DFT results

Crystal  Space group  System  Theory  Remark  Result
Ir2Rh  I41/amd  (001) surface, 22.9 Å film  GGA-PBEsol  -  E_surf 3.1 J m⁻²
ThOHCl  R-3m  ultrathin sheet, 3 layers  HSE06+D3(BJ)  -  computed lowest direct band-gap energy E_dir 5.524 eV; hole effective mass mh* harmonically averaged over directions 3.026 m_e
Cd6SSe2Te3  Cm  -  r²SCAN  -  cell length a 16.50 angstrom; b-axis length 4.462 angstrom; c-axis lattice parameter 10.60 angstrom
Pb7S6Te  R-3m  Te-site As, 1 in 4  HSE  -  computed maximum gap around the Fermi energy 0.595 eV; computed HOMO-LUMO gap 0.000 eV
Fe2Ir3Zn  P4/mmm  -  DFT-LDA  -  net magnetic moment μ 0.6 μB per atom
CoAg2Al2  I4mm  Cd substituting for Al (12-fold site), 1 in 10  TM  doubtful: it includes the strain energy of another functional's geometry  energy of substitution 0.0 eV
K2CN2 (potassium cyanamide)  C2/m  K-site Ba, 1 in 14  HSE  -  energy of substitution 1.1 eV
Ba3LaY3O9  R3  -  SevenNet-l3i5 (machine-learned potential)  -  single-crystal elastic constant C44 31.14 GPa; maximum zone-centre phonon frequency ω_max of the modelled cell 624.7 cm^-1; isotropic Poisson ratio (VRH) 0.316; longitudinal wave speed cL in a polycrystal 5.307 km/s; isotropic aggregate VS 2.754 km/s; Debye characteristic temperature from elastic data 348.5 K
Sn2Ge5Se3Te4  P1  neutral Se vacancy (4-fold site), 28-atom cell  GGA-PBEsol  -  computed HOMO-LUMO gap 0.000 eV
SrPbHf2O6  Cm  -  SCAN  doubtful: it includes the strain energy of another functional's geometry  formation energy referenced to the Ima2 phases of PbHfO3 and SrHfO3 4.471 meV per atom
Mo4S2TeSe5  Pm  -  r2SCAN+rVV10+SOC  -  volume 21 Å³ per atom
IrSn  P-3m1  -  OFR2  -  density of states N(E) averaged over approximately EF ± 0.4 eV 0.426 states/eV per atom